formula  space group  functional  result  expt.
beta-mercuric iodate  -  r²SCAN+rVV10  mass density 6.56 g/cc; energy relative to competing phases -76 meV atom⁻¹; E<sub>coh</sub> 2.70 eV atom⁻¹  -
W<sub>3</sub>Si<sub>2</sub>O<sub>13</sub>  P-1, triclinic  r²SCAN+U  mass density 5.22 g/cc; energy relative to competing phases 38 meV atom⁻¹  -
ScC  Immm  DFT-PBEsol  mass density 3.79 g/cc; Fermi-level density of states 0.50 per eV per atom  ScC (Fm-3m): density = 3.59 g/cm³
SrSn2P2  R-3m  r²SCAN+rVV10  mass density 4.99 g/cc; energy relative to competing phases -25 meV atom⁻¹; E<sub>coh</sub> 3.82 eV atom⁻¹  -
HfTiSnO6  P42nm  DFT-r2SCAN  mass density 6.96 g/cc; energy relative to competing phases 53 meV atom⁻¹; E<sub>coh</sub> 6.42 eV atom⁻¹  -
Be<sub>4</sub>Zn<sub>3</sub>B<sub>12</sub>  Pm-3n, cubic  DFT-r2SCAN  mass density 3.37 g/cc; energy relative to competing phases 376 meV atom⁻¹; E<sub>coh</sub> 4.65 eV atom⁻¹; Fermi-level density of states 0.19 per eV per atom  -
Li<sub>5</sub>MgZnAs<sub>3</sub>  P6<sub>3</sub>mc, hexagonal  DFT-r2SCAN  mass density 3.32 g/cc; energy relative to competing phases 19 meV atom⁻¹; E<sub>coh</sub> 2.73 eV atom⁻¹  -
InGaSe<sub>3</sub>  P6<sub>1</sub>, hexagonal  r²SCAN+rVV10  mass density 5.26 g/cc; energy relative to competing phases -10 meV atom⁻¹; E<sub>coh</sub> 3.44 eV atom⁻¹  -